compound	space group	case	functional	result
Mg2Sn3GeO6	Cm	-	GGA-PBEsol	median optical transition energy 4.800 eV
(100)-oriented GdPt2Ge2 surface	P4/nmm	film thickness 6.4 Å	r²SCAN	magnetic moment 1.46 Bohr magnetons per atom